Calculated properties

We ran HSE06 on ordered AgInTe₁.₅Se₀.₅ (C2) and found that its theoretical Eg^dir is 0.92 eV.
When the (11̄1) surface plane of Bi₇Mo₄O₂₄Y (P1) is calculated with r2SCAN, the surface energy σ is 0.58 J/m^2.
When Cu₂O₄Ra (P4/mnc) is calculated with r2SCAN+U, the total magnetic moment per atom is 0.00 Bohr magnetons per atom.
We ran r2SCAN+DMFT at 600 K with no U on the anions, paramagnetic, at long wavelengths on GeNi₇O₁₂ (R3) (double counting: following, bands: r2scan, kelvin: 600, wavelength: 633) and found that its long-wavelength refractive index from DMFT is 3.73.
When Ca₃Li₂O₈Sc₄ (P3̄m1) is calculated with r2SCAN, the total magnetic moment per atom is 0.00 Bohr magnetons per atom.
When AsAu₃S₃ (P3̄m1) is calculated with phonons at Γ and the response to a field (r2SCAN+rVV10), the low-frequency dielectric constant used as input to AMSET is 6.2 and the effective polar-optical-phonon (POP) energy is 21 meV.
We ran r2SCAN on Suzuki phase CdCl₈Na₆ and found that its average volume per atom is 23.5 Å^3/atom.
When RbAu2PO4 (I-42d) is calculated with r2SCAN, the average volume per atom is 29.6 Å^3/atom.
When Co₃GeSi₅ (P3m1) (wavelength: 555, thickness: 10) is calculated with PBEsol, for the best-conducting or the mean polarisation (remark: above a zero of ε1 at 1.72 eV that is too damped to count), the energy of the lowest-lying plasmon mode for the most conducting or the mean polarization is 21.09 eV.
We ran r2SCAN on O₃SbSr (R3̄) (remark: with spin-orbit coupling) and found that its energy above the convex hull of competing phases is 141 meV per atom.
We ran DD-RSH-CAM with spin-orbit coupling on Mg₂N₃Ta (Cmc2₁) and found that its theoretical band gap Eg is 4.92 eV.
We ran Boltzmann equation in PET-OMat, on a structure that the potential relaxed and DFT didn't on Li2HfTiIr2GeSi (R3m) (temperature: 300) and found that its proportion of lattice thermal conductivity due to interband phonon tunnelling at 300 K (Boltzmann transport, machine-learned interatomic potential) is 1.70 %, its 4ph share of the total scattering rate of heat-carrying phonons at 300 K (phonon BTE with an ML potential) is 4.8 %, its cutoff MFP giving half of the total lattice thermal conductivity at 300 K by the BTE with a machine-learned force field is 55.0 nm, its lattice thermal conductivity along the a axis at 300 K from the Boltzmann transport equation with a machine learning interatomic potential is 9.51 W/m·K, its MLIP-BTE κl ∥ b at 300 K is 9.51 W/m·K and its c-axis phonon thermal conductivity κph at T = 300 K (Boltzmann transport equation, MLFF) is 7.50 W/m·K.